When the gas-phase dissociative electron attachment e⁻ + phenol → Ph⁻ + OH is calculated with r2SCAN-D4//ωB97X-D3(BJ) (remark: not checked against measurements), the 0 K thermochemical threshold energy is 3.68 eV.

We ran B2GP-PLYP-D3(BJ)//ωB97X-D3(BJ) on loss of neutral NH2 on electron ionization of gas-phase Ta(NH2) to leave Ta⁺ and 2 free electrons (remark: not checked against measurements; spin-contaminated; an atom's spin-orbit lowering may be too small) and found that its 0 K thermochemical threshold energy is 11.52 eV.

When the gas-phase dissociative ionization e⁻ + InMe3(OH2) → InMe2(OH2)⁺ + CH3 + 2 e⁻ is calculated with CCSD(T)//ωB97X-D3(BJ) (remark: not checked against measurements), the 0 K thermochemical threshold energy is 7.98 eV.

We ran ωB97M-V//ωB97X-D3(BJ) on the dissociative attachment of a free electron to TiHF2 (gas phase, products TiF2⁻ and H) (remark: not checked against measurements) and found that its 0 K thermochemical threshold energy is 1.72 eV.

When the process CrI2(g) + e⁻ → CrI(g) + I⁺(g) + 2e⁻ is calculated with r2SCAN-D4//ωB97X-D3(BJ) (remark: not checked against measurements; includes a large, rough spin-orbit shift), the 0 K thermochemical threshold energy is 12.92 eV.

We ran PBE0-D3(BJ)//ωB97X-D3(BJ) on the dissociative attachment of a free electron to GeHI (gas phase, products GeI⁻ and H) (remark: not checked against measurements) and found that its 0 K thermochemical threshold energy is 1.11 eV.

We ran ωB97M-V//ωB97X-D3(BJ) on the gas-phase dissociative ionization e⁻ + MoCp2(OH) → MoCp2 + OH⁺ + 2 e⁻ (remark: not checked against measurements) and found that its 0 K thermochemical threshold energy is 16.11 eV.

When the gas-phase dissociative ionization e⁻ + GaMe3(NMe3) → GaMe3⁺ + NMe3 + 2 e⁻ is calculated with ωB97M-V//ωB97X-D3(BJ) (remark: not checked against measurements), the 0 K thermochemical threshold energy is 9.45 eV.

When the gas-phase ion-pair formation e⁻ + SnEt2Cl2 → SnEt2Cl⁺ + Cl⁻ + e⁻ is calculated with r2SCAN-D4//ωB97X-D3(BJ) (remark: not checked against measurements), the 0 K thermochemical threshold energy is 7.23 eV.

We ran B2GP-PLYP-D3(BJ)//ωB97X-D3(BJ) on the gas-phase ion-pair formation e⁻ + Ru(C6H6)(C4H6) → Ru(C6H6)⁻ + 1,3-C4H6⁺ + e⁻ (ligand: butadiene) (remark: not checked against measurements) and found that its 0 K thermochemical threshold energy is 12.23 eV.

When the gas-phase ion-pair formation e⁻ + AlMe(OiPr) → AlMe⁺ + OiPr⁻ + e⁻ is calculated with CCSD(T)//ωB97X-D3(BJ) (remark: not checked against measurements), the 0 K thermochemical threshold energy is 9.48 eV.

When the process FeBr2(g) + e⁻ → FeBr(g) + Br⁺(g) + 2e⁻ is calculated with CCSD(T)//ωB97X-D3(BJ) (remark: not checked against measurements; a ground state's spin is unsure), the 0 K thermochemical threshold energy is 15.74 eV.

We ran r2SCAN-D4//ωB97X-D3(BJ) on the gas-phase dissociative ionization e⁻ + ZrCp2Cl2 → ZrCpCl2⁺ + Cp + 2 e⁻ (remark: not checked against measurements) and found that its 0 K thermochemical threshold energy is 10.43 eV.

When the gas-phase dissociative electron attachment e⁻ + SiFBrI → SiFBr⁻ + I is calculated with r2SCAN-D4//ωB97X-D3(BJ) (remark: not checked against measurements), the 0 K thermochemical threshold energy is 0.55 eV.

We ran CCSD(T)//ωB97X-D3(BJ) on the dissociative attachment of a free electron to SbFCl (gas phase, products SbF⁻ and Cl) (remark: not checked against measurements) and found that its 0 K thermochemical threshold energy is 1.99 eV.

We ran PBE0-D3(BJ)//ωB97X-D3(BJ) on the dissociative attachment of a free electron to HfH2F2 (gas phase, products HfH2F⁻ and F) (remark: not checked against measurements) and found that its 0 K thermochemical threshold energy is 6.54 eV.

When the gas-phase dissociative electron attachment e⁻ + BCpCl2 → BCpCl + Cl⁻ is calculated with CCSD(T)//ωB97X-D3(BJ) (remark: not checked against measurements), the 0 K thermochemical threshold energy is 1.58 eV.

We ran ωB97M-V//ωB97X-D3(BJ) on the gas-phase DI process e⁻ + Mo(CO)5(PF3) → 2e⁻ + Mo(CO)5⁺ + PF3 (remark: not checked against measurements; far from the other functionals) and found that its 0 K thermochemical threshold energy is 9.45 eV.

We ran ωB97M-V//ωB97X-D3(BJ) on the gas-phase dissociative electron attachment e⁻ + CF3COF → CF3 + FCO⁻ (much stretched) (parent molecule: trifluoroacetyl fluoride) (remark: not checked against measurements) and found that its 0 K thermochemical threshold energy is 1.52 eV.

When the gas-phase dissociative ionization e⁻ + SnMe3Ph → SnMe3⁺ + Ph + 2 e⁻ is calculated with PBE0-D3(BJ)//ωB97X-D3(BJ) (remark: not checked against measurements), the 0 K thermochemical threshold energy is 9.59 eV.

When dissociative electron attachment to gas-phase (CH2SiH3)2 yielding H⁻ and SiH3CH2CH2SiH2 (parent molecule: 1,4-disilabutane) is calculated with PBE0-D3(BJ)//ωB97X-D3(BJ) (remark: not checked against measurements), the 0 K thermochemical threshold energy is 3.13 eV.

We ran r2SCAN-D4//ωB97X-D3(BJ) on the gas-phase ion-pair formation e⁻ + B(SiH3)3 → B(SiH3)2⁺ + SiH3⁻ + e⁻ (remark: not checked against measurements) and found that its 0 K thermochemical threshold energy is 9.42 eV.

When the gas-phase dissociative ionization e⁻ + CH2(SiH3)2 → SiH3CHSiH3 + H⁺ + 2 e⁻ (parent molecule: 1,3-disilapropane) is calculated with r2SCAN-D4//ωB97X-D3(BJ) (remark: not checked against measurements), the 0 K thermochemical threshold energy is 17.60 eV.

When the electron-impact fragmentation of GeF(NH2)2 gas into the cation Ge(NH2)2⁺ and the atomic anion F⁻ is calculated with r2SCAN-D4//ωB97X-D3(BJ) (remark: not checked against measurements), the 0 K thermochemical threshold energy is 8.65 eV.